DFT results

CaPbCdO₂I₂ (space group #8); r2SCAN meta-GGA; low-frequency dielectric constant 15.4
CsMgBiBr₆ (space group #149); DFT (PBEsol); low-frequency dielectric constant 7.6
Ra₂TlTaO₆ (space group #225); r2SCAN meta-GGA; low-frequency dielectric constant 33.2
barium hexafluoroplumbate (space group #148), shear strain of +2.25% between the [11̄00] and [0001] directions; r2SCAN meta-GGA; low-frequency dielectric constant 9.7
MgLa2SiO6 (space group R-3); DFT (PBEsol); low-frequency dielectric constant 25.1
Cd₂Zr₃O₈ (space group #12), uniaxial strain ∥ [001]: -2.4%; r2SCAN meta-GGA; low-frequency dielectric constant 18.2
Mg₂Sn₂Se₃Te (space group #8), -2% equibiaxial strain in (100); DFT (PBEsol) (remark: doubtful); low-frequency dielectric constant 69.1
Ba₂ZnF₆ (space group #164), uniaxial strain ∥ [0001]: -1.5%; DFT (PBEsol); low-frequency dielectric constant 16.2
K₃Br₂ClF₆ (space group #12); DFT (PBEsol); low-frequency dielectric constant 5.7
rhombohedral BiAlO₃ (space group #161), (112̄0) in-plane biaxial strain of +2.4%, no out-of-plane cell relaxation; DFT (PBEsol); low-frequency dielectric constant 44.7; vs observed: unstrained BiAlO3 (rhombohedral, R3c): static permittivity 94.2 (ceramic, 298 K)
dipotassium ditelluride (space group #55), in the RbTe lattice; r2SCAN meta-GGA (remark: doubtful); low-frequency dielectric constant 10.7
NaAg₂BiCl₆ (space group #146); r2SCAN meta-GGA; low-frequency dielectric constant 10.6
ordered In₀.₄Al₀.₆N (space group #160); r2SCAN+D3(BJ); low-frequency dielectric constant 9.7
CsKScInCl₆ (space group #146); r2SCAN meta-GGA; low-frequency dielectric constant 11.9
Na₃BaCa₂P₂Sb (space group #38); r2SCAN+D4 (remark: doubtful); low-frequency dielectric constant 22.7
Zr2GeSiO8 (space group C2/m); DFT (PBEsol) (remark: doubtful); low-frequency dielectric constant 28.0